Computed values

## tetragonal ZrTaSn [I4/mmm]
r2SCAN meta-GGA results
states at the Fermi level per eV per atom of its element (Zr 4d): 0.62
states at the Fermi level per eV per atom of its element (Ta 5d): 0.55
states at the Fermi level per eV per atom of its element (Sn 5s): 0.003
states at the Fermi level per eV per atom of its element (Sn 5p): 0.11